Simulation summary

| Formula | Space group | System | Method | Result |
|---|---|---|---|---|
| Fe2AlB2 MAB phase | - | - | DFT-r2SCAN | d_max from B to its first coordination shell 1.740 Å |
| Nb3B4 | Immm, #71 | (100) in-plane biaxial strain of +2% | DFT-r2SCAN | d_max from B to its first coordination shell 1.854 Å; ε⊥ (normal to the (100) plane) -1.013 % |
| FeB-type MnB | Pnma, #62 | +1.5% strain applied along the [010] axis | DFT-PBEsol | d_max from B to its first coordination shell 1.815 Å; average lateral strain -0.402 % |
| SbB2NAs2 | Imm2 | at 2 GPa | r²SCAN+D3(BJ) | d_max from B to its first coordination shell 2.039 Å; relative change in volume ΔV/V0 -2.352 % |
| BaBF5 | Pmn21, #31 | - | DFT-HSE06 | d_max from B to its first coordination shell 1.414 Å |
| In4GaB2P7 | Imm2 | - | DFT-r2SCAN | d_max from B to its first coordination shell 2.205 Å |
| V3B4 | Immm, #71 | 4 GPa | DFT-r2SCAN | d_max from B to its first coordination shell 1.749 Å; relative change in volume ΔV/V0 -1.337 % |